Computed values

Crystal  Symmetry  Case  Functional  Result
monoclinic ZrTiO₄(010) surface  P2/c, monoclinic  15.4 Å thick layer  PBEsol+U  electron affinity 4.45 eV
monoclinic Mo₃VS₅Se₃  Pm, monoclinic  -  r²SCAN  mean density of states in a window of roughly ±0.4 eV centred on EF 0.319 states/eV per atom
tetragonal CsAgF₃  I4/mcm, tetragonal  -  r2SCAN+rVV10  mean density of states in a window of roughly ±0.4 eV centred on EF 0.255 states/eV per atom
rhombohedral VTe₂H  R3m, rhombohedral  atomically thin sheet, 3-layer-thick film  HSE06+D3  electron effective mass m* 0.50 m0